DFT results

amorphous InGaZnO4 surface at a coverage of 6.9 OH per nm², surface In atom (bonded to 4 O, and to Cl of the adsorbate; 1.4 Å below the adsorbate-free surface's top heavy atom) beside intact adsorbed Si2Cl6, adsorbed at an areal density of 0.86/nm² by r²SCAN+rVV10 (remark: one small patch, and a learned potential made the glass; the surface is metastable, as it has a lower form; at best metastable, as a reacted form is lower; a bond of the surface opens) → shortest In–O bond length 2.00 Å, distance from In to its farthest bonded O neighbor 2.15 Å, d(In–Cl_ads) 2.79 Å
hydroxylated bixbyite In2O3(111), with 3.4 bridging OH per nm², surface In atom (bonded to 5 O; 1.5 Å below the adsorbate-free surface's top heavy atom) beside the adsorbed product of the step O-H* + Hf(NMe2)4 → O-Hf(NMe2)3* + HNMe2, coverage 0.56 per nm² by r²SCAN+rVV10 (remark: the product may have lower forms) → shortest In–O bond length 2.09 Å, distance from In to its farthest bonded O neighbor 2.28 Å